Computed values

- PbF₂ (P2₁2₁2₁, orthorhombic): PBEsol lattice constant a 5.115 Å, lattice constant b 5.171 Å, lattice constant c 8.036 Å, density 7.663 g/cm³, mean distance to the nearest neighbour 2.311 Å, shortest distance between two atoms 2.310 Å [experiment: PbF2 (phase not stated): density 8.445 g/cm³ (298 K)]
- InGaSSe (R3m, rhombohedral), substitutional zinc on the indium site (Zn_In), substituted fraction x = 1/7: PBE+D3(BJ) lattice constant a 3.821 Å, lattice constant c 23.43 Å, mean distance from the doped site to its 4 nearest neighbours 2.382 Å, change in volume per atom -2.210 %
- MgNi₂AgGe₂ (Pmn2₁, orthorhombic): PBE lattice constant a 4.048 Å, lattice constant b 6.637 Å, lattice constant c 6.852 Å, density 7.123 g/cm³, mean distance to the nearest neighbour 2.514 Å, shortest distance between two atoms 2.393 Å
- BaCuCoAs₂ (I4̄m2, tetragonal): PBE lattice constant a 4.130 Å, lattice constant c 12.20 Å, density 6.535 g/cm³, mean distance to the nearest neighbour 2.610 Å, shortest distance between two atoms 2.401 Å
- Sc₂InGaO₆ (Cm, monoclinic), substitutional nitrogen on the oxygen site (N_O) (next to 1 Ga), substituted fraction x = 1/18: PBE lattice constant a 11.50 Å, lattice constant b 3.230 Å, lattice constant c 7.080 Å, mean distance from the doped site to its nearest neighbour 1.882 Å, change in volume per atom 0.790 %
- WTi3Si3Ge (Pm): r2SCAN lattice constant a 4.893 Å, lattice constant b 3.018 Å, lattice constant c 8.146 Å, β of the conventional cell 90.16 °
- InGaAl₂Sb₄ (P1, triclinic): PBE lattice constant a 4.468 Å, lattice constant b 7.735 Å, lattice constant c 7.750 Å
- Ga₅AlAs₆ (P3m1, trigonal), substitutional mercury on the gallium site (Hg_Ga) (site 5 of 5), substituted fraction x = 1/15: r2SCAN lattice constant a 4.006 Å, lattice constant c 19.86 Å, mean distance from the doped site to its 4 nearest neighbours 2.602 Å, change in volume per atom 1.083 %